DFT results

compound & space group & theory & theoretical band-gap energy [eV] \\
\hline
YGe3 & Cmcm & HISS & 0.0 \\
Mo2B3 & Cmcm & PBEsol+DMFT & 0.0 \\